Simulation summary

Q: What does r²SCAN+rVV10 give for TlLuOS (P63mc)?
A: The computed smallest valence-to-conduction band separation at the same k-point is 2.64 eV.

Task: estimate the r²SCAN+U result for VTcF6 (R-3).
Answer: crystal density 4.06 g/cm3 and energy relative to competing phases -10 meV per atom

Task: estimate the r²SCAN+rVV10 result for Ag2TcCl6 (R-3).
Answer: computed band-gap energy 1.5 eV

Q: What does DFT (LDA) give for LiRhTiO4 (Imma)?
A: The formation enthalpy is -2.3 eV per atom.

Q: What does r²SCAN+rVV10 give for orthorhombic CrSbTe (Pmn2$_1$)?
A: The average volume per atom is 25 Å³ per atom.

Q: What does DFT (r2SCAN) give for trigonal C$_4$NVW$_4$ (P3m1)?
A: The formation enthalpy is -0.4 eV per atom.

Q: What does r²SCANh give for tetragonal CoF$_6$PdTl$_2$ (P4/mmm)?
A: The average volume per atom is 15 Å³ per atom.

Task: estimate the DFT (r2SCAN) result for C$_2$InTi$_3$ MAX phase.
Answer: crystal density 5.84 g/cm3, energy relative to competing phases -16 meV per atom, atomisation energy per atom 6.17 eV per atom and DOS at E$_F$ 0.28 per eV per atom

Q: What does G₀W₀@r²SCAN give for tetragonal Ba$_3$O$_5$Si (I4/mcm)?
A: The minimum over k of E$_c$(k) − E$_v$(k) in r2SCAN-based G0W0 is 5.75 eV and the minimum direct gap minus fundamental gap from G0W0 on top of r2SCAN is 0.03 eV.

Q: What does r²SCAN+rVV10 give for Rb5Pb2Cr4O8 (Cm) (remark: the magnetic order is undecided)?
A: The magnetic moment per atom is 0.4 μB/atom.

Q: What does r²SCAN+rVV10 give for monoclinic Au$_2$KP$_3$ (C2/c)?
A: The average volume per atom is 21 Å³ per atom.

Task: estimate the DD-r²SCANH with spin-orbit coupling result for monoclinic Br$_3$INb (C2).
Answer: computed band-gap energy 1.6 eV

Q: What does DFT (r2SCAN) give for tetragonal BrCsO$_4$ (I4$_1$/amd)?
A: The computed smallest valence-to-conduction band separation at the same k-point is 4.23 eV.

Task: estimate the r²SCAN+rVV10 result for tetragonal Au$_2$Hg$_3$S$_4$ (I-42m).
Answer: average volume per atom 25 Å³ per atom

Q: What does DFT (r2SCAN) give for zinc-blende MgO?
A: The magnetic moment per atom is 0.0 μB/atom.

Q: What does PBEsol against the same mixture give for orthorhombic Cd$_2$LaPt (Cmcm) (compare: mixture)?
A: The E(compound) − E(competing-phase mixture) in PBEsol is -29 meV per atom.

Task: estimate the DFT-PBE result for triclinic Eu$_2$GaGdS$_5$ (P-1).
Answer: average volume per atom 24 Å³ per atom

Q: What does r²SCAN+U give for rhombohedral Mn$_2$NiO$_6$Ti (R3)?
A: The computed band-gap energy is 1.4 eV.

Q: What does DFT (r2SCAN) give for tetragonal AlBe$_8$Fe$_3$ (I-42d)?
A: The largest site-resolved magnetic moment is 2.56 Bohr magnetons, the net magnetization is 0.61 T, the magnitude of the spin polarisation P at the Fermi energy is 34 % and the energy of the lowest non-ferromagnetic order relative to the ferromagnetic state is 20 meV per magnetic atom.

Task: estimate the r²SCAN+rVV10 result for Pb3HgBr6 (C2/m).
Answer: formation enthalpy -0.9 eV per atom

Task: estimate the DFT (r2SCAN) result for orthorhombic Cs$_2$S$_4$TaTl (Aem2).
Answer: clamped-ion permittivity ε$_∞$ computed with the r2SCAN functional 4.21

Q: What does r²SCAN+U give for orthorhombic Ag$_3$F$_7$Ni$_2$ (Immm)?
A: The largest site-resolved magnetic moment is 1.73 Bohr magnetons, the net magnetization is 0.00 T and the energy of the lowest non-ferromagnetic order relative to the ferromagnetic state is -14 meV per magnetic atom.

Task: estimate the DFT (r2SCAN) result for trigonal B$_3$Be$_4$LiN$_6$ (P-3m1).
Answer: formation enthalpy -0.9 eV per atom

Q: What does DFT (r2SCAN) give for rhombohedral Li$_3$Na$_2$S$_{10}$Ta$_5$ (R3m)?
A: The crystal density is 6.52 g/cm3, the energy relative to competing phases is 4 meV per atom and the atomisation energy per atom is 5.22 eV per atom.